Simulation summary

the overall reaction MoF5(g) + (5/8) Si2H6(g) → Mo(s) + (5/4) SiF4(g) + (15/8) H2(g) was studied in RPBE//rev-vdW-DF2 (remark: this method missed its lab check, putting depositions too far uphill), where its reaction energy from total electronic energies equals -5.19 eV, its ΔG at 200 °C with each gas at 1 bar equals -5.69 eV, its ΔG at 300 °C with each gas at 1 bar equals -5.78 eV and its ΔG at 400 °C with each gas at 1 bar equals -5.88 eV.
Within LC-ωPBE-D3(BJ)/SMD//B3LYP-D4, the HF + Zr(OH)3(NH2) reaction yielding NH3 + ZrF(OH)3 in water (undissociated solutes at 1 mol L⁻¹ in pure water, no explicit solvent molecules) (remark: checked against only a few measurements; the continuum hydrates HF too weakly) is found to have a reaction Gibbs energy Δ_rG at 25 °C of -122.5 kJ mol⁻¹.
nitrogen at the coincidence-lattice interface of iridium (111) with the oxygen-terminated (0001) face of α-quartz SiO2 (area per solute 0.83 nm², supercell with 13:4 surface cells, rotation angle 13.9°, in-plane strains in SiO2 of -0.4% and -0.4%) was studied in r2SCAN (remark: not checked against measurements; an idealized interface, with no sites tried inside the SiO2; the partner has distorted; the fracture surfaces are metastable; the bare oxygen-rich face may have a lower form), where its E_seg,FS (interstitial site in bulk Ir, solute on the Ir fracture surface, negative if favourable) equals -3.15 eV.
gaseous W(iPr)Cl5⁺ (doublet, rearranged, cation of: pentachloro(isopropyl)tungsten) was studied in ωB97X-D3(BJ), where its zero-point energy correction equals 2.790 eV.
Within RPBE at r²SCAN's lattice, a Si-on-C antisite adjacent to Ti at the Si position (Si_C–Ti_Si) in 4H-SiC (4H polytype, charge -1, Cs but nearly C3v symmetry, atom: the defect's Si, with 3 Si and 1 Ti as neighbours) is found to have an Einstein wavenumber ν̃_E in the stiffest direction with the remaining atoms held fixed of 463 cm^-1.
Within r2SCAN, an O atom (bonded to 3 Zn; 2.95 Å from the defect) at interstitial H (charge -1; as a hydroxyl; nearest metals Zn at 2.4 Å, Ga at 2.4 Å, Zn at 2.4 Å, Zn at 2.7 Å and Zn at 2.7 Å) in amorphous GaZnO_x (Ga/Zn = 1/2) (remark: such values missed their lab check; a learned potential made the glass; metals trap two of the electrons, and in HSE06 such forms are almost never as stable as charge +1) is found to have a ¹⁷O quadrupolar coupling constant C_Q of 5.11 MHz and an electric field gradient asymmetry parameter of 0.18.
A surface Hf atom (bonded to 4 O, and to S of the adsorbate; 0.8 Å below the adsorbate-free surface's top heavy atom) beside reacted H2S (split into SH (on Hf) and H (on O)) on bare, unpassivated (001) surface of the monoclinic polymorph of HfO2 (adsorbed at a surface density of 0.95 × 10¹⁴ per cm²) was studied in r²SCAN ΔSCF on r²SCAN+rVV10 geometries (remark: its lab check passed, but had no case like this; the surface is metastable, as it has a lower form; other products may be lower; less sure for a transition metal in a compound), where its Hf 4f7/2 core-level shift with respect to the substrate line equals -0.22 eV, its Hf 4f7/2 XPS shift due to initial-state effects, measured from the substrate's own peak equals -0.37 eV and its final-state contribution to the Hf 4f7/2 core-level shift relative to the substrate peak equals 0.15 eV.
a polar Pca2_1 Hf0.5Zr0.5O2(001) slab between the (110) faces of two iridium electrodes shorted together (8 cation planes thick, ordered alloy, fcc Ir strained to fit the film, abrupt single-domain model, polarization counted from cubic fluorite, polarized from bottom to top, with one O moved from the film's outermost layer into the electrode at the bottom interface, one per 79 Å², neutral cell) was studied in PBEsol on r²SCAN+rVV10 geometries (remark: not checked against measurements; an unfinished lab check has two electrodes in the wrong order), where its reaction energy for oxygen transfer from the film into the electrode equals 4.66 eV.
Within CCSD(T)//ωB97X-D3(BJ), the gas-phase dissociative ionization e⁻ + In(NMe2) → In + NMe2⁺ + 2 e⁻ (remark: not checked against measurements; a ground state's spin is unsure; the ion is taken intact, though it has a lower isomer) is found to have a 0 K thermochemical limit for the reaction of 11.47 eV.
Within transition-state theory on rev-vdW-DF2//r²SCAN+rVV10, the reaction Ru(EtCp)(dmpd) → Ru(EtCp)* + dmpd* (Ru(EtCp)(dmpd) = (2,4-dimethylpentadienyl)(ethylcyclopentadienyl)ruthenium) at a full inhibitor layer of bis(dimethylamino)dimethylsilane (bound by SiMe2(NMe2)2 → SiC4H12N* + C2H6N*; 1.1 per nm²), less one molecule per cell, on bare TiN(100) (1.78 nm² cell, gas at 10 Pa) (remark: not checked against measurements; from a constrained structure, not a true saddle; its electronic state is in doubt; with estimated vibrations) is found to have an Arrhenius activation energy for reaction from the adsorbed state (250 °C) of 2.45 eV and a log10 of the surface reaction rate constant relative to the adsorbed state, k in s⁻¹, T = 250 °C of -10.1.
SnO2 (P42/mnm) with W on 2.08% of the Sn sites (5.7×10²⁰ cm⁻³) (periodic array of neutral dopants, at the undoped r2SCAN lattice, no spin-orbit coupling) was studied in r2SCAN (remark: not checked against measurements), where its Fermi energy above the conduction band edge for jellium doping of the pure host to the same electron density equals 0.900 eV.
The reaction [C4H9S]* + HfCp2Cl2 → Cl* + [C4H9S]Hf(C5H5)2Cl (HfCp2Cl2 = dichlorobis(cyclopentadienyl)hafnium) at a full inhibitor layer of butanethiol (bound by BuSH → C4H9S* + ½ H2; 5.7 per nm²), less one molecule per cell, on pristine Ru(0001) (cell footprint 1.57 nm²) was studied in r²SCAN+rVV10 (remark: not checked against measurements), where its reaction energy between isolated reactants and isolated products equals 1.24 eV.
Within r²SCAN-D4/SMD//B3LYP-D4 with no outer waters, the reaction [Ga(H2O)6]³⁺ + C2H4NO2⁻ ⇌ [Ga(C2H4NO2)(H2O)4]²⁺ + 2 H2O in aqueous solution (ligand, in any protonation state: glycinate) (remark: the same calculation in ωB97M-V/SMD missed its lab check; the method's mean absolute error on like measurements is 8.8 log units) is found to have a log₁₀ K_bind (25 °C) of 21.9.
the reaction [Pb(HO2)(H2O)5]⁺ ⇌ [Pb(HO2)(OH)(H2O)2] + 2 H2O + H⁺ in aqueous solution (ligand, in any protonation state: peroxide) was studied in r²SCAN-D4/SMD//B3LYP-D4 with 12 explicit outer waters (remark: the same calculation in ωB97M-V/SMD missed its lab check; the method's mean absolute error on like measurements is 2.6 log units), where its ionisation constant pKa at 25 °C equals 5.8.
A Cl atom (in Cl3MoO; bonded to Mo, and to Ir of the surface; Cl-Mo 2.38 Å, Cl-surface Ir 2.42 Å) of reacted MoOCl4 (split into Cl3MoO (on Ir) and Cl (on Ir)) on bare Ir(111) surface (adsorbed at a surface density of 0.98 × 10¹⁴ per cm²) was studied in r²SCAN on r²SCAN+rVV10 geometries (remark: other products may be lower), where its Bader atomic charge q(Cl) in the electronic ground state equals -0.43 e, its q_Bader(Cl) with the core hole (hole charge included) equals 0.01 e and its number of electrons gained by the adsorbate on core-hole formation from Bader analysis, which overestimates the charge transfer equals 0.73.
Within LC-ωPBE-D3(BJ)/SMD//B3LYP-D4 with no outer waters, the aqueous-phase transformation of the distorted octahedral complex [CrO2Cl2(H2O)2] into the trigonal bipyramidal complex [CrO2Cl2(H2O)] (both singlets) (equation balanced using liquid H2O) (remark: not checked against measurements) is found to have a standard Gibbs energy change at 25 °C of -7.1 kJ mol⁻¹.